Simulation summary

HfPd2NiGe2 (P-4m2) / PET-OMat-S (machine-learned potential) / elastic stiffness coefficient c$_{11}$ 133.6 GPa / elastic stiffness coefficient c$_{12}$ 141.3 GPa / elastic stiffness coefficient c$_{13}$ 86.87 GPa / elastic stiffness coefficient c$_{33}$ 205.5 GPa / elastic stiffness coefficient c$_{44}$ -25.96 GPa
Y$_2$Cr$_2$B$_3$ (No. 12) / DFT-HSE06 (remark: doubtful: it includes the strain energy of another functional's geometry) / ΔE$_f$ 0.14 eV atom⁻¹
MgCoNi$_3$O$_8$ (No. 166), +1.5% equibiaxial strain in (11$\bar{2}$0) / PET-OMAD-S (machine-learned potential) / elastic strain energy 3.078 meV per atom / average in-plane stress (tensile positive) 3.131 GPa
FeAg$_2$ZnO$_4$ (No. 10), parallel magnetic moments / DFT-r2SCAN / net magnetization 0.50 Bohr magnetons per atom
RuNiCu (No. 44), pressurized to 10 GPa / DFT (LDA) / volume per atom 11.1 Å^3/atom
Gd$_2$Ag$_2$In (No. 127) / DFT-r2SCAN / volume per atom 24.4 Å^3/atom
Kr (No. 166) / r2SCAN+D3(BJ) / median optical transition energy E$_{med}$ 13.59 eV / energy relative to hcp 0.01 meV per atom
LiVSe$_2$ (No. 160), +1.5% equibiaxial strain in (0001) / DFT-HSE06 / volume per atom 16.9 Å^3/atom
Ca$_2$LaPt$_2$PdGe$_3$ (No. 38) / DFT-r2SCAN / DOS within ~0.2 eV of E$_F$ 0.482 states/eV per atom / G$_{VRH}$ 37.61 GPa / modulus of elasticity (Hill average) 99.32 GPa / ν$_{VRH}$ 0.321 / speed of sound (longitudinal, polycrystalline) 4.092 km/s / transverse acoustic velocity v$_T$ in polycrystalline form 2.104 km/s
Pt$_8$Sn (No. 139) / DFT-PBEsol / DOS within ~0.2 eV of E$_F$ 0.990 states/eV per atom
Ba$_2$Ag$_2$HfSe$_4$S (No. 8) / optB88-vdW (remark: doubtful: the gap is so narrow that the bands may be crossed or inverted) / calculated electronic band gap 0.13 eV
Mn$_4$Fe$_3$Ni (No. 69) / DFT-PBEsol / ΔE$_f$ 0.13 eV atom⁻¹
Rb3SbF6 (R3), -1% biaxial strain in the (0001) plane / DFT-PBEsol / volume per atom 20.5 Å^3/atom
CdZn$_4$SSe$_4$ (No. 119) / DFT-PBEsol / m$_h$* (harmonic average over directions) 0.234 m0 / G$_{VRH}$ 25.49 GPa / modulus of elasticity (Hill average) 67.60 GPa / elastic stiffness coefficient c$_{11}$ 106.0 GPa / elastic stiffness coefficient c$_{12}$ 33.06 GPa
BaZnO$_2$ (No. 152), -0.8% equibiaxial strain in (10$\bar{1}$0) / DSH / calculated minimum vertical band gap 5.201 eV
Zn$_3$V$_2$O$_8$ (No. 166), -2% equibiaxial strain in (0001) / DFT-HSE06 / cell length a 5.897 angstrom / lattice parameter c 14.08 angstrom / crystallographic density D$_x$ 5.004 g/cm³ / ⟨d$_{NN}$⟩ 1.782 angstrom / minimum distance from Zn to its nearest neighbors 2.038 angstrom / maximum distance from Zn to its first-shell neighbors 2.125 angstrom [experiment: unstrained Zn3V2O8 (Cmce): density 5000 kg/m³]